amorphous InGaZnO4 (cooled at 270 K/ps), Ga atom (bonded to 5 O; 3.68 Å from the defect) at an O vacancy holding two H (charge 0; as two H on metals; the missing O was bonded to 3 Zn; nearest metals Zn at 1.6 Å, Zn at 2.1 Å, Zn at 2.3 Å, Zn at 3.1 Å and In at 3.7 Å) by LAK on r2SCAN geometries (remark: such values missed their lab check; a learned potential made the glass) => ⁷¹Ga C_Q 25.1 MHz